Crystal & Space group & System & Theory & Volume strain ε_V [%] \\
\hline
tetragonal BaPd2P2 & No. 123 & at 2 gigapascals & GGA-PBE & -3.042 \\
trigonal TaNbN2 & No. 156 & at 20 gigapascals & r2SCAN meta-GGA & -6.992 \\
ZrMoRu2N2 & P4mm & at 2 GPa & DFT-LDA & -0.776 \\
tetragonal cesium superoxide & No. 139 & at 1 gigapascals & GGA-PBE & -4.839 \\
hexagonal In2GaAlS6 & No. 187 & at 0.5 gigapascals & GGA-PBE & -0.643 \\
trigonal GaB5N3P3 & No. 156 & at 3 gigapascals & r2SCAN+D3(BJ) & -2.430 \\
rhombohedral MgZnSe2 & No. 160 & at 4.5 gigapascals & GGA-PBEsol & -6.750 \\
hexagonal Cr2PAs & No. 187 & at 3 gigapascals & GGA-PBE & -2.783 \\
rhombohedral ZrTiO4 (zirconium titanate) & No. 166 & at 1.5 gigapascals & GGA-PBEsol & -0.566 \\
tetragonal CsNaPdI2Br4 & No. 119 & at 1.5 gigapascals & r2SCAN meta-GGA & -7.291 \\
tetragonal WMoO6 & No. 103 & at 2.5 gigapascals & GGA-PBEsol & -3.349 \\
LiInPI & R3m & at 0.5 GPa & GGA-PBEsol & -1.770 \\